formula & symmetry & system & method & result \\
\hline
paraelectric antimony sulfoiodide & - & - & r2SCAN + SOC & undoped conductivity over relaxation time (900 K) 0.00053 ×10¹⁸ per Ω m s \\
SrCaGa2N2 & P4mm & - & DFT (r2SCAN) & rms displacement along one axis at 298 K (Sr) 0.078 Å; rms displacement along one axis at 298 K (Ca) 0.091 Å; rms displacement along one axis at 298 K (Ga) 0.105 Å; rms displacement along one axis at 298 K (N) 0.090 Å \\
Cr1 Mo2 O6 V1 & R3, no. 146 & 600 K & r2SCAN+U & cubic forces at classical thermal displacements percent of harmonic 21; four phonon percent of heat carrying phonons scattering 5; tunnelling percent of conductivity 4 \\
Cd1 Cl8 Na6 & Fm$\bar{3}$m, no. 225 & - & DFT (r2SCAN) & static dielectric constant 5.4 \\
B1 Hf5 N4 & I4/m, no. 87 & - & DFT (r2SCAN) & thermal pressure at 300 K (a) 4.7 MPa/K; thermal pressure at 300 K (b) 4.7 MPa/K; thermal pressure at 300 K (c) 5.1 MPa/K \\
Ca5 F1 Sb3 & I4/mcm, no. 140 & - & r2SCAN and r2SCAN+rVV10 & highest polar longitudinal frequency 330 cm-1 \\
AgMg2WO6 & P1 & at 300 K & DFT (r2SCAN) & median free path (heat carriers) 31 nm; median speed (heat carriers) 2.9 km/s; median lifetime (heat carriers) 8.7 ps \\
NaSi (sodium silicide) & C2/c, no. 15 & n-type conduction & r2SCAN + SOC & highest power factor over relaxation time (with a coefficient of at least 100 microvolt per K, 300 K) 23 ×10¹⁰ W/(m K² s) \\